First-principles data

Crystal	System	Method	Remark	Result
lone iridium adatom at an A step on Ir(111) whose edge has aluminum in every second site	-	transition-state theory on RPBE with r²SCAN+rVV10's prefactor	the same calculation in r2SCAN+rVV10 missed its lab check on barriers; the adatom is metastable, as it's lower once it enters or rearranges the surface; the added element's arrangement is assumed	on-terrace surface-diffusion hopping rate per path at 25 °C 2.2e+06 s⁻¹; on-terrace surface-diffusion hopping rate per path at 100 °C 3.7e+07 s⁻¹; on-terrace surface-diffusion hopping rate per path at 250 °C 8.8e+08 s⁻¹; on-terrace surface-diffusion hopping rate per path at 400 °C 5.1e+09 s⁻¹
layered hexagonal (held flat) Zn0.67Mg0.33O with Ti on 2.08% of the cation sites and compensating vacancies on 2.08% of the cation sites	stress-free, one quasi-random Zn30Mg16TiO48 cell	DFT (LDA)	not checked against measurements	lattice parameter a 3.407 angstrom; lattice constant c 4.294 angstrom
electron-impact dissociative attachment of TiF(NH3) gas forming Ti(NH3) and F⁻	-	CCSD(T)//ωB97X-D3(BJ)	not checked against measurements; a ground state's spin is unsure	0 K thermochemical limit for the reaction 2.67 eV
a-InGaZnO4 at a low density of 5.53 g/cm³	In atom (neighbours O at 2.05, 2.13, 2.16, 2.17 and 2.31 Å; nearest metal Ga at 3.10 Å; 2.26 Å from the defect) at an O vacancy (charge +2; the missing O was bonded to 2 In and 2 Ga; nearest metals In at 2.3 Å, Ga at 2.5 Å, In at 2.6 Å, Ga at 3.0 Å and Ga at 3.3 Å)	DFT-r2SCAN	not checked against measurements; a learned potential made the glass; without the cell's charged background, about 0.2 eV higher per unit of positive charge; with the core hole its sign may differ	initial-state In 1s binding energy relative to the average for indium in the defect-free film 0.54 eV; initial-state chemical shift of the In 1s XPS binding energy from the same atom's defect-free value 0.40 eV
clean Si(001)-2×1	reaction In(CH3)3(g) → In(CH3)2* + CH3* (dissociative adsorption; the two halves go to the two atoms of one dimer) at whichever two nearby dimer atoms give the lowest path (bare Si and bare Si), 2.36 nm² cell	r²SCAN+rVV10	-	change in the cell's outward dipole (with the products adsorbed, from the surface before the step) 0.43 e Å
Si vacancy near the interface of SiO2 on Si(001) under 1.5% biaxial compression	2.1 Å into the Si from interface 1, at a site bonded to 4 Si	HISS	one site in one model; one charge is only metastable; the same calculation in HSE06 missed its lab check	ε(-1/-2) − E_VBM, Si 1.29 eV
bare Mo(110)	reaction BuNH2 → C4H10N* + H* (by C-H scission; BuNH2 = butylamine), 1.12 nm² cell	optB88-vdW//r²SCAN+rVV10	r2SCAN+rVV10 missed its lab check on barriers	activation energy from the adsorbed state 0.70 eV; apparent barrier (transition state vs. separated reactants) -0.86 eV
(Be, Sn)-codoped w-GaN with Be on 4.17% and Sn on 4.17% of cation sites	stress-free, one quasi-random Ga44Be2Sn2N48 cell	DFT-HSE06	this method missed its lab check	computed band gap (counting any defect levels) 3.01 eV